Simulation summary

Calculations on the reaction Ru(acac)2(CO)2 → Ru(acac)(CO)2* + acac* (Ru(acac)2(CO)2 = bis(acetylacetonato)dicarbonylruthenium) on bare W(110) (1.48 nm² cell) with optB88-vdW//r2SCAN+rVV10 (remark: r2SCAN+rVV10 missed its lab check on barriers; crowded by its periodic images; the saddle covers only part of the step) yield a transition-state energy (relative to the separated reactants) of -4.79 eV.
Calculations on the reaction O-[C4H12NSi]* + Ru(acac)3 → O-Ru(acac)2* + [C4H12NSi]acac (Ru(acac)3 = tris(acetylacetonato)ruthenium) at a full inhibitor layer of bis(dimethylamino)dimethylsilane (bound by SiMe2(NMe2)2 + H* → SiC4H12N* + C2H7N; 2.1 per nm²) on amorphous SiO₂ with 4.1 OH/nm² (simulation cell cross-section 1.45 nm²) with optB88-vdW//r2SCAN+rVV10 (remark: not checked against measurements; a higher saddle may lie on the way; one patch of a glass that a learned potential made; the slab has a lower form) yield a transition-state energy (relative to the separated reactants) of 2.48 eV.
Calculations on the reaction O-H* + Hf(MeCp)2Me(OMe) → O-Hf(MeCp)2(OMe)* + CH4 (Hf(MeCp)2Me(OMe) = methoxo(methyl)bis(methylcyclopentadienyl)hafnium) at a full inhibitor layer of butanethiol (bound by BuSH + OH* → C4H9S* + H2O; 3.3 per nm²), less one molecule per cell, on amorphous HfO2 with 6.7 OH per nm² (1.19 nm² cell) with r2SCAN+rVV10 (remark: not checked against measurements; one patch of a glass that a learned potential made) yield a transition-state energy (relative to the separated reactants) of -0.38 eV, an activation barrier (from the adsorbed state) of 0.53 eV, a shift of the transition-state energy by the inhibitor (inhibited less uninhibited surface, each at its best site) of 0.25 eV, a reaction energy (from the separated reactants to the adsorbed products) of -2.51 eV and a reaction energy (from the separated reactants to the separated products) of -2.41 eV.
With HSE06-D3(BJ)//r2SCAN+rVV10, we obtain for the reaction [C5H7O2]* + Hf(NEtMe)4 → NEtMe* + [C5H7O2]Hf(NEtMe)3 (Hf(NEtMe)4 = tetrakis(ethylmethylamido)hafnium) at a full inhibitor layer of acetylacetone (enol) (bound by Hacac + NH2* → C5H7O2* + NH3; 3.4 per nm²), less one molecule per cell, on amorphous Si3N4 with 4.3 NH2 and 4.3 NH per nm² (1.16 nm² cell) (remark: not checked against measurements; from a constrained structure, not a true saddle; its edge-sharing tetrahedra may be unusually reactive; one patch of a glass that a learned potential made; the slab has a lower form) a transition-state energy (relative to the separated reactants) of 3.18 eV.
Calculations on the reaction [C3H4F3S]* + MoCl5 → Cl* + [C3H4F3S]MoCl4 at a full inhibitor layer of CF3C2H4SH (bound by CF3C2H4SH + OH* → C3H4SF3* + H2O; 2.7 per nm²), less one molecule per cell, on amorphous Al₂O₃ with 7.2 OH/nm² (simulation cell cross-section 1.11 nm²) with HSE06-D3(BJ)//r2SCAN+rVV10 (remark: not checked against measurements; from a constrained structure, not a true saddle; one patch of a glass that a learned potential made; the products lie above the transition state; the slab has a lower form) yield a transition-state energy (relative to the separated reactants) of -1.50 eV.
With optB88-vdW//r2SCAN+rVV10, we obtain for the reaction Hf(MeCp)2Me(OMe) → Hf(MeCp)2(OMe)* + Me* (Hf(MeCp)2Me(OMe) = methoxo(methyl)bis(methylcyclopentadienyl)hafnium) at a full inhibitor layer of acetylacetone (enol) (bound by Hacac → C5H7O2* + ½ H2; 2.5 per nm²) on bare Ru(0001) (1.57 nm² cell) (remark: not checked against measurements; from a constrained structure, not a true saddle) a transition-state energy (relative to the separated reactants) of -0.06 eV, an activation barrier (from the adsorbed state) of 1.14 eV and a shift of the transition-state energy by the inhibitor (inhibited less uninhibited surface, each at its best site) of 1.25 eV.
Calculations on the reaction Ru(EtCp)2 → C14H17Ru* + H* (by C-H scission; Ru(EtCp)2 = bis(ethylcyclopentadienyl)ruthenium) at a full inhibitor layer of trichloro(propyl)silane (bound by Si(nPr)Cl3 → SiC3H7Cl2* + Cl*; 2.0 per nm²), less one molecule per cell, on clean (111) facet of Cu (simulation cell cross-section 1.48 nm²) with rev-vdW-DF2//r2SCAN+rVV10 (remark: not checked against measurements; an unconfirmed saddle; the inhibitors move aside, over an unknown barrier) yield a transition-state energy (relative to the separated reactants) of 0.30 eV, an activation barrier (from the adsorbed state) of 1.37 eV and a shift of the transition-state energy by the inhibitor (inhibited less uninhibited surface, each at its best site) of -0.04 eV.